Simulation summary

formula, functional, remark, result
non-crystalline Te0.6Sb0.4, r2SCAN+rVV10, a learned potential made the glass, density 5.857 g/cm³; Young's modulus 19.2 GPa; formation energy 0.00550 eV/atom
non-crystalline Ta0.47Hf0.3Ti0.12Zr0.11O2.235, r2SCAN+rVV10, a learned potential made the glass, density 7.415 g/cm³; Young's modulus 106 GPa; mean coordination of the cations 5.96; mean bond length 2.030 Å; formation energy -3.31 eV/atom
non-crystalline Hf0.55Si0.36Ta0.09O2.045, r2SCAN+rVV10, a learned potential made the glass, density 6.360 g/cm³; Young's modulus 91.3 GPa; mean coordination of the cations 5.25; mean bond length 1.949 Å; formation energy -3.34 eV/atom
non-crystalline Sb0.24Te0.36S0.4, r2SCAN+rVV10, a learned potential made the glass, density 4.743 g/cm³; Young's modulus 19.8 GPa; mean bond length 2.597 Å; formation energy -0.0615 eV/atom
non-crystalline Al0.4Ti0.38La0.22O1.69, r2SCAN+rVV10, a learned potential made the glass, density 4.338 g/cm³; Young's modulus 119 GPa; mean coordination of the cations 5.57; mean bond length 2.064 Å; formation energy -3.41 eV/atom
non-crystalline Ga0.06As0.15Se0.79, a learned potential, -, density 4.239 g/cm³; number density 32.81 atoms/nm³; mean coordination 2.295
non-crystalline Al0.41Ti0.26Hf0.23Mg0.1O1.695, r2SCAN+rVV10, a learned potential made the glass, density 5.167 g/cm³; Young's modulus 149 GPa; mean coordination of the cations 5.37; mean bond length 1.949 Å; formation energy -3.35 eV/atom
amorphous Ge39Si11Sb6Te44, r2SCAN+rVV10, a learned potential made the glass, density 5.209 g/cm³; Young's modulus 31.9 GPa; mean coordination 3.09; mean bond length 2.626 Å; formation energy 0.0788 eV/atom
non-crystalline Ta0.67W0.33O2.665, r2SCAN+rVV10, a learned potential made the glass, density 6.607 g/cm³; Young's modulus 64.7 GPa; mean coordination of the cations 5.40; mean bond length 1.922 Å; formation energy -2.72 eV/atom
non-crystalline Ga0.44Zn0.35Ge0.21O1.43, r2SCAN+rVV10, a learned potential made the glass, density 5.114 g/cm³; Young's modulus 94.4 GPa; mean coordination of the cations 4.45; mean bond length 1.898 Å; formation energy -1.82 eV/atom
non-crystalline Sn0.59In0.27Ga0.14O1.79, r2SCAN+rVV10, a learned potential made the glass, density 6.579 g/cm³; Young's modulus 121 GPa; mean coordination of the cations 5.68; mean bond length 2.076 Å; formation energy -1.79 eV/atom
non-crystalline Si0.57Li0.23Zr0.2O1.655, r2SCAN+rVV10, a learned potential made the glass, density 2.993 g/cm³; Young's modulus 79.1 GPa; mean coordination of the cations 4.35; mean bond length 1.831 Å; formation energy -3.04 eV/atom
non-crystalline Hf0.57Lu0.37Si0.06O1.815, r2SCAN+rVV10, a learned potential made the glass, density 8.906 g/cm³; Young's modulus 126 GPa; mean coordination of the cations 6.14; mean bond length 2.141 Å; formation energy -3.70 eV/atom
non-crystalline Al0.71Si0.2Mg0.09O1.555, a learned potential, -, density 2.776 g/cm³; number density 82.41 atoms/nm³; mean coordination of the cations 4.356
non-crystalline Sn0.65Zn0.23Ga0.12O1.71, r2SCAN+rVV10, a learned potential made the glass, density 6.296 g/cm³; Young's modulus 130 GPa; mean coordination of the cations 5.40; mean bond length 2.041 Å; formation energy -1.75 eV/atom
non-crystalline Nb0.69Hf0.23Ta0.08O2.385, r2SCAN+rVV10, a learned potential made the glass, density 5.388 g/cm³; Young's modulus 83.6 GPa; mean coordination of the cations 5.77; mean bond length 1.996 Å; formation energy -3.03 eV/atom
non-crystalline La0.47Ti0.33Al0.2O1.665, r2SCAN+rVV10, a learned potential made the glass, density 5.085 g/cm³; Young's modulus 98.0 GPa; mean coordination of the cations 6.07; mean bond length 2.231 Å; formation energy -3.55 eV/atom
"non-crystalline AlBOxNy (Al:B = 80:20, O:N = 76:24)", r2SCAN+rVV10, a learned potential made the glass, density 2.854 g/cm³; Young's modulus 144 GPa; mean coordination of the cations 4.09; mean bond length 1.765 Å; formation energy -2.60 eV/atom
a-Fe0.7Cr0.09P0.21, r²SCAN, a learned potential made the glass, density 6.969 g/cm³; mean coordination 12.2; mean bond length 2.568 Å; formation energy -0.0893 eV/atom
non-crystalline Sb0.48Te0.29Se0.23, r2SCAN+rVV10, a learned potential made the glass, density 5.712 g/cm³; Young's modulus 22.3 GPa; mean coordination 2.67; mean bond length 2.812 Å; formation energy -0.0553 eV/atom
non-crystalline Ta0.5Zr0.3Hf0.2O2.25, r2SCAN+rVV10, a learned potential made the glass, density 7.587 g/cm³; Young's modulus 122 GPa; mean coordination of the cations 6.20; mean bond length 2.058 Å; formation energy -3.34 eV/atom
non-crystalline Hf0.36Si0.26Nb0.23Y0.15O2.04, r2SCAN+rVV10, a learned potential made the glass, density 5.868 g/cm³; Young's modulus 98.1 GPa; mean coordination of the cations 5.64; mean bond length 2.022 Å; formation energy -3.33 eV/atom
amorphous As44Ge20Se36, r2SCAN+rVV10, a learned potential made the glass, density 4.489 g/cm³; Young's modulus 20.8 GPa; mean coordination 2.85; mean bond length 2.444 Å; formation energy -0.0327 eV/atom
a-Fe0.34Co0.28Si0.14P0.24, r²SCAN, a learned potential made the glass, density 6.816 g/cm³; mean coordination 11.1; mean bond length 2.489 Å; formation energy -0.205 eV/atom